Calculated properties

formula & functional & remark & dissociation energy at 0 K [eV] \\
\hline
gas-phase dissociation Si(OMe)(OEt) → Si(OEt) + OCH3 & r²SCAN-D4//ωB97X-D3(BJ) & not checked against measurements & 4.50 \\